1. amorphous phase of InGaZnO4 (270 K/ps quench), O atom (bonded to 4 Zn; 3.24 Å from the defect) at an O vacancy (charge +2; the missing O was bonded to 1 In, 1 Ga and 1 Zn; nearest metals Zn at 1.7 Å, In at 2.1 Å, Ga at 2.9 Å, Zn at 3.2 Å and Zn at 3.5 Å): LAK on r²SCAN geometries (remark: such values missed their lab check; a learned potential made the glass; includes a lasting rearrangement of the glass) ¹⁷O quadrupolar coupling constant C_Q -1.63 MHz
2. α-quartz SiO2, carbon-on-silicon substitution paired with a carbon-on-silicon substitution (C_{Si}–C_{Si}), charge +1, spin 1/2, about C1 symmetry, nucleus: C with 3 O at 1.27 to 1.28 Å, part of the defect, 3.99 Å from the atom with the most spin: HSE carbon-13 contact hyperfine coupling 0.00 MHz, b(¹³C) (where A∥ = a + 2b) 0.29 MHz, site spin magnetisation (Voronoi-cell integration) 0.000 electrons
3. monoclinic HfO2 (P21/c), fluorine interstitial (F_{i}): r²SCAN with HSE06 band edges (remark: a lower state may be missing) lowest stable charge state q -1 e
4. reaction Ru(C2H5)Cp(CO)2* + H* → RuCp(CO)2* + C2H6* on Ru(0001): r²SCAN+rVV10//rev-vdW-DF2 (remark: the same calculation in rev-vdW-DF2 missed its lab check) activation barrier with respect to the separately adsorbed reactants 1.27 eV